Computed values

H-covered In0.5Ga0.5P(001)-2×2, band of the P-P stretch of PH2 bonded to P (mixed with the motion of the slab's own bonds; one mode per cell) at the reacting site after the step PH3(g) + H* → PH2* + H2(g) (at a surface P atom; with one H on each dimer), simulation cell of 1.3 nm²; DFT (PBEsol) (remark: the product may have lower forms); mean length of the stretching bonds: 2.193 Å
the aqueous cleavage of the Si-Si bond of Si(SiH3)(OH)2-SiH3 (a cluster model of silicon) by HF2⁻, 3 further explicit waters, etchant at 1 mol/L, associative path; PBE0-D3(BJ)/SMD//B3LYP-D4 (remark: this method missed its lab check); Gibbs energy barrier at 25 °C (largest rise from the reactants or any minimum reached first): 52.2 kJ/mol; log10 of the Eyring rate per bond in s⁻¹ (25 °C, 1 mol/L of etchant): 3.6